First-principles data

compound	symmetry	case	functional	remark	substitutional energy [eV]
TiPt2Se3Te3	P3m1	iodine substituting for tellurium (site 1 of 3), site fraction 1/12	r²SCAN+D3(BJ)-ATM	doubtful: the cell isn't fully relaxed	0.33
Sr2RuPt3Ge4	P-4m2	silver substituting for platinum (4-fold site), site fraction 1/9	PET-OMat-S (machine-learned potential)	-	1.71
Hf4GeSi	P4/mcc	Zr substituting for Hf, 1 in 16	HSE06	-	-0.12
Pd6CuIn	P4/mmm	zinc substituting for palladium (next to 2 Cu, 2 In and 8 Pd), site fraction 1/24	PBEsol	-	-0.87
Cu2HgGeS2Te2	Fmm2	magnesium substituting for copper, site fraction 1/8	PET-MAD-S 1.6 (machine-learned potential)	-	-1.60
In2SnTeO8	Cmmm	bismuth substituting for tin, site fraction 1/4	PET-OMat-S (machine-learned potential)	-	2.27
Pd6SnTe2	Cm	gallium substituting for tin, site fraction 1/4	r²SCAN	-	-0.01
NiIn2Te4	I-4	copper substituting for nickel, site fraction 1/5	r²SCAN	doubtful: the cells may be in different spin or electronic states, so their differences needn't come from the stated change	-0.41
TaMo3	P4/mmm	tungsten substituting for molybdenum (site 1 of 4), site fraction 1/24	PBEsol	-	0.18
YCuSi	P6_3/mmc	aluminum substituting for silicon, site fraction 1/8	HSE06	-	1.10
TiVMo6	P4/mmm	tungsten substituting for vanadium, site fraction 1/4	vdW-DF3-opt1	doubtful: it includes the strain energy of another functional's geometry	0.14
CoNi4Si10	C2/m	antimony substituting for silicon (site 1 of 5), site fraction 1/30	mBEEF	doubtful: it includes the strain energy of another functional's geometry	1.72
trirutile Ta2VO6	-	bismuth substituting for tantalum, site fraction 1/8	r²SCAN	not the ground state	5.46
HfS3	P21/m	Zn substituting for Hf, 1 in 12	optB88-vdW	doubtful: it includes the strain energy of another functional's geometry	5.49
C15 TiCr2	-	molybdenum substituting for chromium, site fraction 1/16	r²SCAN+rVV10	-	0.09
Cu2Al3	P-3m1	tantalum substituting for aluminum (6-fold site), site fraction 1/27	PET-OMat-S (machine-learned potential)	-	1.83
SiTe	P-3m1	iodine substituting for tellurium (site 3 of 3), site fraction 1/24	rVV10	-	0.08
Pb5Se2Te3	C2/m	indium substituting for lead (next to 6 Se), site fraction 1/15	MACE-MPA-0 (machine-learned potential)	-	0.44
Pt5S5Se3Te2	P3m1	bismuth substituting for selenium (site 1 of 3), site fraction 1/9	r²SCAN+D3(BJ)	-	0.64
Ni6AgS8	R-3	Se substituting for S (next to 1 Ag and 3 Ni), 1 in 16	PET-MAD-S 1.6 (machine-learned potential)	-	0.32
4H(a)-TaSe2	-	gallium substituting for tantalum (site 3 of 3), site fraction 1/12	r²SCAN+D3(BJ)	-	2.66
Nb5WC3	P3m1	molybdenum substituting for tungsten, site fraction 1/4	HSE06	-	-0.10
ScHf2ZrN4	P2/m	sulfur substituting for nitrogen (next to 3 Hf, 1 Sc and 2 Zr), site fraction 1/16	r²SCAN+D3(BJ)-ATM	-	2.55
Bi2Pt2O7 pyrochlore	-	aluminum substituting for platinum, site fraction 1/8	HSE06	doubtful: it includes the strain energy of another functional's geometry	-5.25
CaF2-type CoSi2	-	rhodium substituting for silicon, site fraction 1/16	r²SCAN+SOC	-	0.69
TiWCo4	P-6m2	hafnium substituting for titanium, site fraction 1/6	PBEsol	-	-0.04
Ta5As2P3	P-6m2	aluminum substituting for arsenic, site fraction 1/6	r²SCAN	-	2.92
In3AlSb4	I-42m	gallium substituting for indium (site 2 of 2), site fraction 1/12	r²SCAN	-	0.09
IrAl2	P31m	zinc substituting for aluminum (13-fold site), site fraction 1/36	r²SCAN+D3(BJ)+SOC	doubtful: it includes the strain energy of another functional's geometry	0.82
Cd4Zn3S4Se3	R3m	P substituting for S (site 3 of 4), 1 in 12	r²SCAN+rVV10	doubtful: it includes the strain energy of another functional's geometry	2.73
Si2C	I-4m2	gallium substituting for silicon (next to 4 C), site fraction 1/20	r²SCAN+SOC	-	0.00
Ga5Al2PAs6	I-4m2	Sb substituting for As (site 2 of 3), 1 in 12	SOGGA	doubtful: it includes the strain energy of another functional's geometry	0.61